First-principles data

Task: estimate the r2SCAN result for BN(110) (space group No. 216) (cut across a 1.28 Å interplanar spacing, 19.1 Å slab, both faces B+N terminated, reconstructed in a 2.55 × 7.22 Å supercell) (remark: may be a surface state).
Answer: depth of the highest filled level below the vacuum level 5.88 eV